Within r²SCAN, cubic V₄MnS₈ (No. 216) is found to have a closest Mn–S contact distance of 2.33 Å and a closest V–S contact distance of 2.33 Å. Within r2SCAN+rVV10, triclinic C₆H₁₅Cl₂N (No. 2) is found to have an electron effective mass of 4.90 m0. rhombohedral AlPt₆Ba₂P (No. 166) was studied in r²SCAN, where its average Bader volume per Ba atom equals 25.0 Å³, its average Bader volume per Pt atom equals 23.6 Å³, its average Bader volume per Al atom equals 6.0 Å³ and its average Bader volume per P atom equals 13.5 Å³. MgMoB4 (P6/mmm) was studied in r²SCAN, where its PDOS(EF) of molybdenum 4d orbitals per eV per atom of Mo equals 0.50 and its PDOS(EF) of boron 2p orbitals per eV per atom of B equals 0.097. trigonal Ca₂Sr (No. 164) was studied in r²SCAN, where its ħω_p equals 3.47 eV, its r.m.s. Fermi speed equals 4.71 ×10⁵ m/s, its bulk resistivity × electron mean free path equals 21.0 ×10⁻¹⁶ Ω m², its min. plasma freq. equals 3.38 eV, its maximum plasma frequency equals 3.51 eV and its resistivity scaling figure of merit ρλ for the best axis equals 19.6 ×10⁻¹⁶ Ω m². monoclinic Ga₇Li₂ (No. 8) was studied in r²SCAN, where its dNN(Ga–Ga) equals 2.44 Å and its closest Li–Ga contact distance equals 2.58 Å. Within r²SCAN, monoclinic CuAgSe₃ (No. 15) is found to have a PDOS(EF) of silver 4d orbitals per eV per atom of Ag of 0.14, a PDOS(EF) of copper 3d orbitals per eV per atom of Cu of 0.30 and a PDOS(EF) of selenium 4p orbitals per eV per atom of Se of 0.46. rhombohedral Co₉MnWV (No. 160) was studied in r²SCAN, where its ΔEf equals 0.08 eV/atom. CrFe4Pt (F-43m) was studied in r²SCAN, where its μ0M equals 1.10 T and its spin polarisation at the Fermi level equals -48 %. Within r²SCAN, monoclinic NiTa₂P (No. 11) is found to have a ħω_p of 3.63 eV, a r.m.s. Fermi speed of 4.09 ×10⁵ m/s, a bulk resistivity × electron mean free path of 15.9 ×10⁻¹⁶ Ω m², a min. plasma freq. of 2.91 eV, a maximum plasma frequency of 4.25 eV and a resistivity scaling figure of merit ρλ for the best axis of 11.5 ×10⁻¹⁶ Ω m². NaYbMo2O8 (I-4) was studied in HSE06, where its calculated minimum direct band gap equals 4.20 eV. tetragonal Rh₂CoLaB (No. 123) was studied in r²SCAN, where its electric field gradient (EFG) Vzz at boron nuclei equals -0.07 ×10²¹ V/m², its B-site field-gradient asymmetry parameter equals 0.00, its B quadrupolar coupling constant CQ (absolute value) equals 0.064 MHz and its max. NQR freq. (B) equals 0.032 MHz.